Calculated properties

| Formula | Space group | Case | Functional | Remark | E − E(Cc ordering) [meV per atom] |
|---|---|---|---|---|---|
| monoclinic Ni₂GaS₃ | Cm, No. 8 | Imm2 ordering | WC | doubtful: it includes the strain energy of another functional's geometry | 5.535 |